Calculated properties

Compound & Symmetry & System & Theory & Remark & Result \\
\hline
antiferrodistortive SrTiO$_{3}$ & - & complex formed by lanthanum substituting for strontium and a vacancy on the titanium sublattice (LaSr–VTi), charge -3, atom: Sr with 12 O at 2.52 to 3.05 Å, 3.2 Å from the defect & HSE06 ΔSCF on r2SCAN geometries & such values missed their lab check, which had only other elements & Sr 3d XPS chemical shift relative to the defect-free host 0.07 eV \\
HfZrO$_{4}$ (hafnium zirconium oxide) & Pc & complex formed by lanthanum substituting for zirconium and strontium substituting for hafnium (LaZr–SrHf), polar orthorhombic phase, Hf and Zr in alternate (001) planes, charge -1, atom: Sr with 7 O at 2.31 to 2.50 Å, part of the defect & HSE06 ΔSCF on r2SCAN geometries & such values missed their lab check, which had only other elements & Sr 3d XPS chemical shift vs. Sr on the Hf site (q = -2) 0.68 eV \\